[optB88-vdW//rev-vdW-DF2] SiHN(CH3)2/Mo(111) (remark: the same calculation in rev-vdW-DF2 missed its lab check): formation energy referenced to gas-phase CH4, NH3, SiH4 and H2 = -1.15 eV